First-principles data

We ran GGA-PBEsol on ordered Mg0.625Zn0.375 (C2/m) and found that its lattice constant a is 6.183 Å, its b is 6.162 Å and its length of lattice vector c is 8.372 Å. When sulphotsumoite (Bi3Te2S) is calculated with r2SCAN+D3(BJ), the lattice constant a is 4.322 Å and the length of lattice vector c is 23.85 Å. Measurements on it find a = 4.316, c = 23.43 Å (sulphotsumoite).